DFT results

- Langmuir–Hinshelwood reaction between MoNBr2* and H* giving MoNBr* and HBr* on Mo/N-terminated beta-Mo2N(001): RPBE//rev-vdW-DF2 (remark: no saddle, and the path may rise further) energy of the highest point on the proposed path relative to the reactants adsorbed separately 2.37 eV
- reaction Ni(CH2CHCH2)(Cp)* + H* → Ni(Cp)* + CH3CHCH2* on Al-terminated NiAl(100): optB88-vdW//rev-vdW-DF2 (remark: the same calculation in rev-vdW-DF2 missed its lab check; no saddle was found on the path) energy of the highest point on the proposed path relative to the reactants adsorbed separately 0.93 eV
- elementary step Si3H8(ads) + Br(ads) → SiH3SiH2SiH2(ads) + HBr(ads) on ScSi(010) (Sc/Si termination, axes c < a < b): optB88-vdW//rev-vdW-DF2 (remark: the same calculation in rev-vdW-DF2 missed its lab check; no saddle, and the path may rise further) energy of the highest point on the proposed path relative to the reactants adsorbed separately 2.91 eV
- the reaction PtF6* + Al* → PtF5* + AlF* on Pt(111): RPBE//rev-vdW-DF2 (remark: a lower minimum lies just before the saddle; no saddle was found on the path; the top lies below the separated reactants or products) energy of the highest point on the proposed path relative to the reactants adsorbed separately -0.25 eV